Relaxed structures from a DFT study of Zn(C2H5) adsorbed on Pt(111)

They can include metastable forms and reference structures, such as a clean host or a free molecule. Learned potentials proposed many of the starting structures, and made any amorphous part.

A slab (C2H5Pt76Zn), relaxed in rev-vdW-DF2 with the first 38 atoms held:
84
Lattice="12.1874 0 0 -6.0937 10.5546 0 0 0 25" pbc="T T F"
Pt 0 0 6
Pt 4.811 0.555 6
Pt 9.622 1.111 6
Pt 2.245 1.667 6
Pt 7.056 2.222 6
Pt -0.321 2.777 6
Pt 4.49 3.333 6
Pt 9.301 3.889 6
Pt 1.924 4.444 6
Pt 6.735 5 6
Pt -0.641 5.555 6
Pt 4.169 6.111 6
Pt -3.207 6.666 6
Pt 1.604 7.222 6
Pt 6.414 7.777 6
Pt -0.962 8.333 6
Pt 3.849 8.888 6
Pt -3.528 9.444 6
Pt 1.283 9.999 6
Pt 3.207 0.37 8.283
Pt 8.018 0.926 8.283
Pt 0.641 1.481 8.283
Pt 5.452 2.037 8.283
Pt 10.263 2.592 8.283
Pt 2.886 3.148 8.283
Pt 7.697 3.703 8.283
Pt 0.321 4.259 8.283
Pt 5.132 4.814 8.283
Pt -2.245 5.37 8.283
Pt 2.566 5.925 8.283
Pt 7.377 6.481 8.283
Pt 0 7.036 8.283
Pt 4.811 7.592 8.283
Pt -2.566 8.147 8.283
Pt 2.245 8.703 8.283
Pt -5.132 9.258 8.283
Pt -0.321 9.814 8.283
Pt 4.49 10.369 8.283
Pt 1.607 0.183 10.544
Pt 6.419 0.739 10.542
Pt 11.229 1.294 10.541
Pt 3.854 1.853 10.543
Pt 8.662 2.406 10.543
Pt 1.289 2.963 10.542
Pt 6.097 3.519 10.545
Pt -1.281 4.072 10.542
Pt 8.339 5.185 10.546
Pt 0.968 5.738 10.543
Pt -1.602 6.849 10.543
Pt -4.169 7.959 10.546
Pt 0.647 8.513 10.542
Pt 5.455 9.069 10.545
Pt -1.922 9.627 10.542
Pt 2.892 10.178 10.543
Pt 3.537 4.633 10.551
Pt 5.775 6.294 10.562
Pt 3.217 7.401 10.551
Pt 0.008 0.016 12.838
Pt 4.822 0.56 12.836
Pt 9.631 1.121 12.836
Pt 2.254 1.675 12.837
Pt 7.067 2.224 12.838
Pt -0.311 2.787 12.834
Pt 4.497 3.332 12.839
Pt 9.316 3.896 12.838
Pt 1.933 4.45 12.84
Pt -0.629 5.563 12.837
Pt -3.188 6.675 12.839
Pt 1.61 7.231 12.839
Pt -0.951 8.343 12.837
Pt 3.852 8.904 12.84
Pt -3.514 9.454 12.839
Pt 1.291 10.006 12.837
Pt 6.762 4.982 12.862
Pt 4.157 6.116 12.887
Pt 6.435 7.815 12.861
Zn 5.76 6.302 14.89
H 8.345 5.714 16.461
H -4.049 7.476 16.462
C 6.28 6.365 16.793
C 7.789 6.542 16.926
H 5.922 5.424 17.236
H 5.715 7.2 17.233
H 8.083 6.575 17.99

A slab (C2H5Pt76Zn), relaxed in rev-vdW-DF2 with the first 38 atoms held:
84
Lattice="12.1874 0 0 -6.0937 10.5546 0 0 0 25" pbc="T T F"
Pt 0 0 6
Pt 4.811 0.555 6
Pt 9.622 1.111 6
Pt 2.245 1.667 6
Pt 7.056 2.222 6
Pt -0.321 2.777 6
Pt 4.49 3.333 6
Pt 9.301 3.889 6
Pt 1.924 4.444 6
Pt 6.735 5 6
Pt -0.641 5.555 6
Pt 4.169 6.111 6
Pt -3.207 6.666 6
Pt 1.604 7.222 6
Pt 6.414 7.777 6
Pt -0.962 8.333 6
Pt 3.849 8.888 6
Pt -3.528 9.444 6
Pt 1.283 9.999 6
Pt 3.207 0.37 8.283
Pt 8.018 0.926 8.283
Pt 0.641 1.481 8.283
Pt 5.452 2.037 8.283
Pt 10.263 2.592 8.283
Pt 2.886 3.148 8.283
Pt 7.697 3.703 8.283
Pt 0.321 4.259 8.283
Pt 5.132 4.814 8.283
Pt -2.245 5.37 8.283
Pt 2.566 5.925 8.283
Pt 7.377 6.481 8.283
Pt 0 7.036 8.283
Pt 4.811 7.592 8.283
Pt -2.566 8.147 8.283
Pt 2.245 8.703 8.283
Pt -5.132 9.258 8.283
Pt -0.321 9.814 8.283
Pt 4.49 10.369 8.283
Pt 1.608 0.183 10.542
Pt 6.418 0.737 10.544
Pt 11.229 1.298 10.542
Pt 3.853 1.848 10.543
Pt 8.665 2.409 10.543
Pt 1.287 2.963 10.543
Pt 6.097 3.517 10.541
Pt -1.275 4.08 10.549
Pt 3.528 4.628 10.543
Pt 8.345 5.185 10.544
Pt 5.775 6.294 10.542
Pt 3.208 7.405 10.542
Pt -4.163 7.958 10.543
Pt 5.454 9.072 10.541
Pt -1.919 9.623 10.543
Pt 2.888 10.183 10.543
Pt 0.962 5.741 10.557
Pt -1.595 6.849 10.558
Pt 0.643 8.513 10.554
Pt 0.008 0.009 12.835
Pt 4.818 0.566 12.838
Pt 9.631 1.12 12.837
Pt 2.254 1.675 12.836
Pt 7.064 2.234 12.836
Pt -0.311 2.785 12.837
Pt 4.502 3.342 12.835
Pt 9.312 3.897 12.838
Pt 1.942 4.442 12.843
Pt 6.744 5.007 12.835
Pt 4.183 6.119 12.837
Pt -3.211 6.674 12.845
Pt 6.422 7.789 12.835
Pt 3.86 8.899 12.837
Pt -3.524 9.455 12.837
Pt 1.296 10.02 12.842
Pt -0.639 5.546 12.888
Pt 1.638 7.232 12.859
Pt -0.97 8.362 12.864
Zn 0.003 7.03 14.893
H 2.059 8.674 16.508
H 0.553 9.611 16.482
C 0.258 7.464 16.801
C 1.056 8.754 16.953
H 0.766 6.595 17.244
H -0.752 7.537 17.23
H 1.191 9.002 18.021

A slab (C2H5Pt76Zn), relaxed in rev-vdW-DF2 with the first 38 atoms held:
84
Lattice="12.1874 0 0 -6.0937 10.5546 0 0 0 25" pbc="T T F"
Pt 0 0 6
Pt 4.811 0.555 6
Pt 9.622 1.111 6
Pt 2.245 1.667 6
Pt 7.056 2.222 6
Pt -0.321 2.777 6
Pt 4.49 3.333 6
Pt 9.301 3.889 6
Pt 1.924 4.444 6
Pt 6.735 5 6
Pt -0.641 5.555 6
Pt 4.169 6.111 6
Pt -3.207 6.666 6
Pt 1.604 7.222 6
Pt 6.414 7.777 6
Pt -0.962 8.333 6
Pt 3.849 8.888 6
Pt -3.528 9.444 6
Pt 1.283 9.999 6
Pt 3.207 0.37 8.283
Pt 8.018 0.926 8.283
Pt 0.641 1.481 8.283
Pt 5.452 2.037 8.283
Pt 10.263 2.592 8.283
Pt 2.886 3.148 8.283
Pt 7.697 3.703 8.283
Pt 0.321 4.259 8.283
Pt 5.132 4.814 8.283
Pt -2.245 5.37 8.283
Pt 2.566 5.925 8.283
Pt 7.377 6.481 8.283
Pt 0 7.036 8.283
Pt 4.811 7.592 8.283
Pt -2.566 8.147 8.283
Pt 2.245 8.703 8.283
Pt -5.132 9.258 8.283
Pt -0.321 9.814 8.283
Pt 4.49 10.369 8.283
Pt 1.606 0.181 10.542
Pt 6.417 0.735 10.544
Pt 11.228 1.295 10.542
Pt 3.852 1.847 10.542
Pt 8.663 2.406 10.543
Pt 1.286 2.963 10.543
Pt 6.096 3.516 10.541
Pt -1.278 4.075 10.543
Pt 3.528 4.628 10.543
Pt 8.343 5.184 10.544
Pt 5.771 6.294 10.543
Pt 3.202 7.404 10.548
Pt -4.166 7.958 10.543
Pt 5.451 9.07 10.542
Pt -1.92 9.623 10.543
Pt 2.886 10.181 10.544
Pt 0.965 5.743 10.556
Pt -1.598 6.85 10.555
Pt 0.644 8.511 10.557
Pt 0.006 0.006 12.835
Pt 4.815 0.565 12.837
Pt 9.629 1.118 12.836
Pt 2.251 1.671 12.836
Pt 7.061 2.233 12.835
Pt -0.314 2.779 12.836
Pt 4.498 3.341 12.835
Pt 9.307 3.894 12.838
Pt 1.939 4.441 12.843
Pt 6.741 5.006 12.836
Pt 4.177 6.118 12.838
Pt -3.213 6.672 12.843
Pt 6.419 7.786 12.836
Pt 3.856 8.896 12.838
Pt -3.525 9.451 12.838
Pt 1.293 10.018 12.844
Pt -0.642 5.537 12.86
Pt 1.629 7.232 12.887
Pt -0.969 8.362 12.864
Zn 0.023 7.043 14.893
H -2.228 5.692 16.512
H -2.566 7.434 16.524
C -0.45 6.939 16.806
C -1.938 6.649 16.972
H 0.186 6.149 17.231
H -0.154 7.903 17.245
H -2.204 6.59 18.042

A slab (C2H5Pt76Zn), relaxed in rev-vdW-DF2 with the first 38 atoms held:
84
Lattice="12.1874 0 0 -6.0937 10.5546 0 0 0 25" pbc="T T F"
Pt 0 0 6
Pt 4.811 0.555 6
Pt 9.622 1.111 6
Pt 2.245 1.667 6
Pt 7.056 2.222 6
Pt -0.321 2.777 6
Pt 4.49 3.333 6
Pt 9.301 3.889 6
Pt 1.924 4.444 6
Pt 6.735 5 6
Pt -0.641 5.555 6
Pt 4.169 6.111 6
Pt -3.207 6.666 6
Pt 1.604 7.222 6
Pt 6.414 7.777 6
Pt -0.962 8.333 6
Pt 3.849 8.888 6
Pt -3.528 9.444 6
Pt 1.283 9.999 6
Pt 3.207 0.37 8.283
Pt 8.018 0.926 8.283
Pt 0.641 1.481 8.283
Pt 5.452 2.037 8.283
Pt 10.263 2.592 8.283
Pt 2.886 3.148 8.283
Pt 7.697 3.703 8.283
Pt 0.321 4.259 8.283
Pt 5.132 4.814 8.283
Pt -2.245 5.37 8.283
Pt 2.566 5.925 8.283
Pt 7.377 6.481 8.283
Pt 0 7.036 8.283
Pt 4.811 7.592 8.283
Pt -2.566 8.147 8.283
Pt 2.245 8.703 8.283
Pt -5.132 9.258 8.283
Pt -0.321 9.814 8.283
Pt 4.49 10.369 8.283
Pt 1.599 0.183 10.548
Pt 6.418 0.737 10.543
Pt 3.848 1.849 10.542
Pt 8.663 2.402 10.541
Pt 1.283 2.96 10.543
Pt 6.096 3.515 10.542
Pt -1.28 4.069 10.544
Pt 3.53 4.629 10.542
Pt 8.342 5.181 10.542
Pt 0.966 5.74 10.543
Pt 5.776 6.297 10.544
Pt -1.601 6.85 10.541
Pt 3.213 7.409 10.544
Pt -4.17 7.961 10.544
Pt 0.646 8.518 10.544
Pt -1.926 9.627 10.543
Pt 11.228 1.29 10.556
Pt 5.454 9.076 10.557
Pt 2.893 10.183 10.555
Pt 4.816 0.565 12.836
Pt 2.252 1.675 12.838
Pt 7.059 2.231 12.838
Pt -0.311 2.798 12.843
Pt 4.496 3.34 12.835
Pt 9.305 3.9 12.837
Pt 1.931 4.452 12.836
Pt 6.741 5.006 12.836
Pt -0.637 5.567 12.835
Pt 4.176 6.114 12.836
Pt -3.199 6.676 12.835
Pt 1.61 7.229 12.837
Pt 6.429 7.775 12.844
Pt -0.956 8.34 12.836
Pt -3.52 9.453 12.838
Pt 1.277 10.006 12.843
Pt 0.025 0.01 12.887
Pt 9.614 1.142 12.859
Pt 3.849 8.873 12.866
Zn 4.51 10.386 14.893
H 8.204 0.871 16.534
H 1.999 9.655 16.524
C 4.034 10.416 16.808
C 2.522 10.509 16.981
H 10.658 0.724 17.237
H 4.455 9.495 17.239
H 2.255 10.519 18.053

A slab (C2H5Pt76Zn), relaxed in rev-vdW-DF2 with the first 38 atoms held:
84
Lattice="12.1874 0 0 -6.0937 10.5546 0 0 0 25" pbc="T T F"
Pt 0 0 6
Pt 4.811 0.555 6
Pt 9.622 1.111 6
Pt 2.245 1.667 6
Pt 7.056 2.222 6
Pt -0.321 2.777 6
Pt 4.49 3.333 6
Pt 9.301 3.889 6
Pt 1.924 4.444 6
Pt 6.735 5 6
Pt -0.641 5.555 6
Pt 4.169 6.111 6
Pt -3.207 6.666 6
Pt 1.604 7.222 6
Pt 6.414 7.777 6
Pt -0.962 8.333 6
Pt 3.849 8.888 6
Pt -3.528 9.444 6
Pt 1.283 9.999 6
Pt 3.207 0.37 8.283
Pt 8.018 0.926 8.283
Pt 0.641 1.481 8.283
Pt 5.452 2.037 8.283
Pt 10.263 2.592 8.283
Pt 2.886 3.148 8.283
Pt 7.697 3.703 8.283
Pt 0.321 4.259 8.283
Pt 5.132 4.814 8.283
Pt -2.245 5.37 8.283
Pt 2.566 5.925 8.283
Pt 7.377 6.481 8.283
Pt 0 7.036 8.283
Pt 4.811 7.592 8.283
Pt -2.566 8.147 8.283
Pt 2.245 8.703 8.283
Pt -5.132 9.258 8.283
Pt -0.321 9.814 8.283
Pt 4.49 10.369 8.283
Pt 1.607 0.183 10.541
Pt 6.42 0.743 10.543
Pt 11.228 1.295 10.543
Pt 3.855 1.853 10.542
Pt 8.663 2.409 10.546
Pt 1.284 2.962 10.542
Pt -1.284 4.074 10.547
Pt 3.533 4.627 10.543
Pt 0.964 5.738 10.543
Pt -1.603 6.848 10.546
Pt 3.213 7.403 10.542
Pt -4.166 7.958 10.545
Pt 0.644 8.516 10.542
Pt 5.457 9.068 10.543
Pt -1.921 9.627 10.544
Pt 2.891 10.183 10.542
Pt 6.102 3.522 10.551
Pt 8.341 5.183 10.562
Pt 5.782 6.29 10.551
Pt 0.009 0.011 12.836
Pt 4.819 0.565 12.837
Pt 9.633 1.115 12.838
Pt 2.255 1.677 12.834
Pt 7.063 2.222 12.839
Pt -0.306 2.786 12.838
Pt 4.498 3.34 12.839
Pt 1.936 4.452 12.837
Pt -0.623 5.566 12.839
Pt 4.175 6.121 12.839
Pt 1.614 7.233 12.837
Pt 6.417 7.794 12.84
Pt -0.949 8.344 12.839
Pt 3.856 8.896 12.837
Pt -3.521 9.46 12.838
Pt 1.294 10.005 12.836
Pt 9.327 3.874 12.868
Pt 6.722 5.005 12.886
Pt -3.187 6.706 12.858
Zn 8.325 5.196 14.89
H -1.244 5.11 16.521
H -1.782 6.8 16.512
C 8.785 5.356 16.804
C -1.959 5.816 16.971
H 8.601 4.364 17.242
H 8.061 6.068 17.227
H -1.701 5.904 18.041
